First-principles data

SrSnSe3 (No. 194)
functional: DFT (PBEsol)
average DOS within approximately ±0.2 eV of the Fermi level: 0.456 states/eV per atom

PdSi (P213)
functional: DFT (PBEsol)
average DOS within approximately ±0.2 eV of the Fermi level: 0.318 states/eV per atom

PdAu2InSn (No. 156)
functional: MS2
average DOS within approximately ±0.2 eV of the Fermi level: 0.315 states/eV per atom

AgCu2In (No. 123)
functional: WC
average DOS within approximately ±0.2 eV of the Fermi level: 0.284 states/eV per atom

L12 Cu3Au
functional: DFT (PBEsol)
average DOS within approximately ±0.2 eV of the Fermi level: 0.274 states/eV per atom

ThCu2Sn2 (No. 129), +2% biaxial strain in the (001) plane, other dimensions held
functional: DFT (r2SCAN)
remark: doubtful
average DOS within approximately ±0.2 eV of the Fermi level: 0.309 states/eV per atom

ThB6 (No. 221), +1.6% biaxial strain in the (001) plane, other dimensions held
functional: optB86b-vdW
average DOS within approximately ±0.2 eV of the Fermi level: 0.240 states/eV per atom

PtPdSi2 (Pmn21), +1.5% uniaxial strain along [010]
functional: DFT (PBEsol)
average DOS within approximately ±0.2 eV of the Fermi level: 0.236 states/eV per atom
elastic strain energy: 1.785 meV per atom
longitudinal stress in uniaxial tension (+) or compression (−): 2.598 GPa

bcc Fe (Im-3m)
functional: DFT (PBEsol)
average DOS within approximately ±0.2 eV of the Fermi level: 0.967 states/eV per atom
mean Fermi velocity ⟨v_F⟩: 3.990 10⁵ m/s
spin polarisation near the Fermi level: 47.16 %
highest spin magnetic moment among all atomic sites: 2.201 Bohr magnetons
Voigt–Reuss–Hill shear modulus: 101.9 GPa
isotropic Young's modulus in the Voigt–Reuss–Hill (VRH) scheme: 265.8 GPa
experiment: ordered moment 2.22 μB (bcc, for Fe, polarised neutron diffraction), shear modulus 82 GPa (α, 293 K), Young's modulus 200 GPa (α)

CuCdS2 (No. 115)
functional: DFT (PBE)
average DOS within approximately ±0.2 eV of the Fermi level: 0.802 states/eV per atom
mean Fermi velocity ⟨v_F⟩: 2.908 10⁵ m/s

NbMo (Cmmm), +3% biaxial strain in the (100) plane, other dimensions held
functional: DFT (PBE)
average DOS within approximately ±0.2 eV of the Fermi level: 0.736 states/eV per atom
mean Fermi velocity ⟨v_F⟩: 6.571 10⁵ m/s
elastic strain energy: 44.71 meV per atom
avg. in-plane stress (+ = tension): 13.02 GPa

NbCoCu (No. 74), -0.8% biaxial strain in the (001) plane
functional: DFT (r2SCAN)
average DOS within approximately ±0.2 eV of the Fermi level: 0.956 states/eV per atom
spin polarisation near the Fermi level: 8.13 %
highest spin magnetic moment among all atomic sites: 1.409 Bohr magnetons

Hf2TiMoSi4 (No. 6)
functional: r²SCAN+rVV10
average DOS within approximately ±0.2 eV of the Fermi level: 0.462 states/eV per atom

CuMgSe2 (No. 160), -1% uniaxial strain along [0001]
functional: RPBE
average DOS within approximately ±0.2 eV of the Fermi level: 0.731 states/eV per atom
mean Fermi velocity ⟨v_F⟩: 3.006 10⁵ m/s
elastic strain energy: 0.111 meV per atom
longitudinal stress in uniaxial tension (+) or compression (−): -0.450 GPa

CuPbAs (No. 131)
functional: optB88-vdW
average DOS within approximately ±0.2 eV of the Fermi level: 0.212 states/eV per atom

Pt3Cd3Ga2 (No. 25), at 8 GPa
functional: DFT (PBEsol)
average DOS within approximately ±0.2 eV of the Fermi level: 0.333 states/eV per atom